Computed values

At the DFT-r2SCAN level, monoclinic La2Mn2Al2C (C2/m) shows a mass per unit volume of 5.153 g/cc, an average nearest-neighbor distance of 2.367 Å, an a-axis lattice constant of 11.62 Å, a lattice parameter b of 4.276 Å, a lattice parameter c of 7.545 Å and a cell angle beta (conventional cell) of 128.7 deg. At the DFT-HSE06 level, Zr3W2 (I4/mmm) shows a calculated E_gap of 0.0 eV. According to HSE06+D3, triclinic PbH3F2NOS (P-1) (at 0.5 GPa) has a cell volume per atom of 14 A^3/atom. At the HSE06+D3 level, Hf2ZrSn2Se10 (P-3m1) (+1% biaxial strain in the (0001) plane) shows a cell volume per atom of 26 A^3/atom.